{"formula": "Ga2Hf5Sb", "sg": "Fmmm", "case": "Sn_Sb, sublattice concentration 1/4", "xc": "r²SCAN", "DOS within ~0.4 eV of EF [states/eV per atom]": 0.925}